Cd(0001)/Hf-terminated SrHfO3(101); r2SCAN+rVV10 (remark: this method failed a lab check: a work of adhesion's change between two substrates); work of separation: 0.700 J/m2; min(W_sep, 2γ_metal): 0.702 J/m2; equilibrium wetting angle θeq: 58.1 degrees
HfN(100) (Fm-3m)/BeSe(100) (F-43m) interface; r2SCAN+rVV10 (remark: this method failed a lab check: work of separation); work of separation: 1.49 J/m2
Zr(10-11) (P63/mmc)/Ba3V2O8(01-12) (R-3m) interface, coincidence cell 3; r2SCAN+rVV10 (remark: this method failed a lab check: work of separation); work of separation: 1.48 J/m2
RbNdS2(10-14) (R-3m)/BaF2(110) (Fm-3m) interface, coincidence cell 2; r2SCAN+rVV10; work of separation: 0.694 J/m2; shortest interatomic distance across the interface: 2.42 angstrom; interface dipole: 1.28 eV
InPO4(010) (Cmcm)/Sr4P2O(110) (I4/mmm) interface, coincidence cell 2; r2SCAN+rVV10; work of separation: 1.23 J/m2; shortest interatomic distance across the interface: 2.44 angstrom; interface dipole: 4.40 eV
Cu2ZnSiS4(010) (Pmn21)/InSe(0001) (P-6m2) interface; r2SCAN+rVV10; work of separation: 0.257 J/m2; shortest interatomic distance across the interface: 3.45 angstrom; interface dipole: -0.0199 eV
P63/mmc Li3P(10-10) on Pnma GeS(100), fit 2; r2SCAN+rVV10; work of separation: 0.563 J/m2; shortest interatomic distance across the interface: 2.30 angstrom; interface dipole: -1.80 eV
Pm(0001) (P63/mmc)/BaF2(111) (Fm-3m) interface; r2SCAN+rVV10 (remark: this method failed a lab check: work of separation); work of separation: 0.624 J/m2